DFT results

When TlAl3Te5 (space group P2_13) is calculated with r2SCAN, the total magnetic moment per atom is 0.00 μB/atom.
We ran r2SCAN on Cu3Al (space group Pmmn) and found that its ΔHf is -0.20 eV atom⁻¹. In the lab, Cu3Al (phase not stated) shows a formation enthalpy of -16.8 kcal/mol (298 K).
When Ru2VSi (space group P4/mmm) is calculated with r2SCAN, the bulk modulus B0 is 273 GPa.
When the (301) surface of Nb2Ni (space group I4/mcm) (no spin) is calculated with r2SCAN, the surface energy is 2.70 J/m2.
We ran HSE06 with spin-orbit coupling where it matters, over all directions on ordered MgSe0.5S0.5 (space group R-3m) and found that its effective mass of electrons is 0.48 m₀.
We ran r2SCAN+U with the gap of HSE06, with independent particles on Ni3WO6 (space group R3) and found that its film k at 193 nm is 1.14 and its real part of the film's complex refractive index at 193 nm is 2.13.
When MgAl4Te7 (space group P1) is calculated with HSEsol, the ε∞ is 6.70, the lowest zone-centre optical mode frequency is 46 1/cm and the ω_max(Γ) with LO–TO splitting is 363 1/cm.
When the (401) surface of AgSn2SbTe2Se2 (space group Cmmm) is calculated with r2SCAN+rVV10, the surface energy is 0.37 J/m2.